First-principles data

- LaPtAs (space group P6_3/mmc): DFT-PBEsol (remark: without LO-TO splitting) highest optical phonon frequency at Γ 205 cm⁻¹
- Cd3Zn2Se3STe (space group Cm), +2% uniaxial strain along [010]: Stillinger-Weber (force field) (remark: without LO-TO splitting) highest optical phonon frequency at Γ 402 cm⁻¹